DFT results

Calculations on Hf3TiC2N2 (Pmm2) (on the lattice of Hf3ZrC2N2) with LDA+SOC yield a density of states within about 0.2 eV of the Fermi level of 0.249 states/eV per atom.
Calculations on AgAl<sub>4</sub>Si (#123) with PBEsol (remark: doubtful) yield a density of states within about 0.2 eV of the Fermi level of 0.360 states/eV per atom.
Calculations on Sn<sub>8</sub>PbSi (#82) with r2SCAN+SOC yield a density of states within about 0.2 eV of the Fermi level of 0.038 states/eV per atom.
With r2SCAN, we obtain for Ti<sub>2</sub>AgB<sub>2</sub> (#65) a density of states within about 0.2 eV of the Fermi level of 0.472 states/eV per atom.